Q: What does DFT (PBEsol) give for the (11-20) surface plane of TlCdSbBr6 in P312 (7.1 Å thick film)?
A: The calculated smallest valence-to-conduction band gap at the same k-point is 2.937 eV.